Calculated properties

formula & space group & system & theory & remark & result \\
\hline
Al$_{3}$Nb & I4/mmm, No. 139 & substitutional ruthenium impurity at the aluminum site (Ru$_\text{Al}$), Al sublattice 4d, Strukturbericht D0_22 & r2SCAN meta-GGA & not checked against measurements & relative formation energy of Ru (most stable site = 0) under extreme Al-rich conditions, at which a native defect forms at no energy cost 3.70 eV; relative formation energy of Ru (most stable site = 0) under extreme Nb-rich conditions, at which a native defect forms at no energy cost 0.00 eV; relative formation energy of Ru (most stable site = 0) at chemical potentials midway between the two limits 1.51 eV \\
CoSi & P2$_{1}$3, No. 198 & substitutional ruthenium impurity at the silicon site (Ru$_\text{Si}$) & r2SCAN meta-GGA & not checked against measurements; it's magnetic in only some functionals & relative formation energy of Ru (most stable site = 0) under extreme Co-rich conditions, at which a native defect forms at no energy cost 1.01 eV; relative formation energy of Ru (most stable site = 0) under extreme Si-rich conditions, at which a native defect forms at no energy cost 4.37 eV; relative formation energy of Ru (most stable site = 0) at chemical potentials midway between the two limits 2.69 eV \\
Ni$_{2}$Al$_{3}$ & P-3m1, No. 164 & ruthenium interstitial (Ru$_\text{i}$) & DFT (PBEsol) & not checked against measurements & relative formation energy of Ru (most stable site = 0) under extreme Ni-rich conditions, at which a native defect forms at no energy cost 0.00 eV; relative formation energy of Ru (most stable site = 0) under extreme Al-rich conditions, at which a native defect forms at no energy cost 0.15 eV; relative formation energy of Ru (most stable site = 0) at chemical potentials midway between the two limits 0.00 eV \\
CuAl & C2/m, No. 12 & substitutional ruthenium impurity at the aluminum site (Ru$_\text{Al}$), Al site, Wyckoff position 4i, nearest neighbor Cu at 2.50 Å, β = 125° & r2SCAN meta-GGA & not checked against measurements & relative formation energy of Ru (most stable site = 0) under extreme Cu-rich conditions, at which a native defect forms at no energy cost 2.48 eV; relative formation energy of Ru (most stable site = 0) under extreme Al-rich conditions, at which a native defect forms at no energy cost 3.38 eV; relative formation energy of Ru (most stable site = 0) at chemical potentials midway between the two limits 2.93 eV \\